First-principles data

Formula & System & Functional & Remark & Result \\
\hline
bare GaN(10-10) & ordered monolayer of the thiol C6H5F9S (R-SH → RS* + H*, R = 1H,1H,2H,2H-perfluorohexyl, H* on a surface anion), 2.43 molecules per nm², 2 per cell & rev-vdW-DF2 & - & total number of gauche linkages in the tails 0 per cell; average number of bonds to the surface 2 per molecule; average distance from the adsorbate's S to the surface Ga atoms it is bonded to 2.51 angstrom \\
non-crystalline In2O3 & O atom (bonded to 3 In; 2.94 Å from the defect) at interstitial H (charge -1; as H on metal; nearest metals In at 1.9 Å, In at 2.7 Å, In at 2.9 Å, In at 3.1 Å and In at 3.2 Å) & HSE06 on r2SCAN geometries & such values missed their lab check; a learned potential made the glass; usually not the lowest form at this charge & electric quadrupole coupling constant C_Q of the O-17 nucleus 4.96 MHz \\